First-principles data

Compound; Symmetry; System; Functional; Remark; Result
tetragonal MgMnCr4Se8; I-4m2; cobalt-for-chromium substitution (Co_{Cr}), 1/8 substitution; HSE; -; "calculated widest band gap in the vicinity of the Fermi level 0.909 eV; calculated gap between the highest occupied and lowest unoccupied levels 0.909 eV; total spin magnetic moment of the cell 31 Bohr magnetons; maximum local spin moment 4.443 Bohr magnetons"
hexagonal WMo3Se8; P-6m2; phosphorus-for-selenium substitution (P_{Se}) (site 3 of 4), x_P = 12.5%; rVV10; doubtful; "total spin magnetic moment of the cell 0.200 Bohr magnetons; maximum local spin moment 0.062 Bohr magnetons"
orthorhombic RbH2OF; Pnma; (010) slab, 8.3 Å slab; r²SCAN; -; VBM depth below vacuum 6.77 eV
ZnSbI; Cmcm; neutral I-on-Zn antisite, 30-atom cell; LDA; -; "calculated widest band gap in the vicinity of the Fermi level 0.517 eV; calculated gap between the highest occupied and lowest unoccupied levels 0.000 eV"
CaAg8Zn4; C2/m; neutral Ca interstitial, 26-atom cell, from the pure elements; r2SCAN+D3(BJ); doubtful: the cell, or its vacuum, may be too small for this result; formation enthalpy 2.12 eV
hexagonal barium disilicide; P6/mmm; -; GGA-PBEsol; -; density of electronic states g(E) within roughly 0.4 eV on either side of the Fermi level 0.523 states/eV per atom
B2 IrAl; Pm-3m; As substituting for Ir, 1 in 16; r2SCAN+SOC; -; density of electronic states g(E) within roughly 0.4 eV on either side of the Fermi level 0.273 states/eV per atom
tetragonal Y3ScPt12; P4/mmm; zirconium-for-yttrium substitution (Zr_{Y}) (site 2 of 2), 1/6 substitution; vdW-DF2; doubtful: it includes the strain energy of another functional's geometry; ΔE_sub 0.17 eV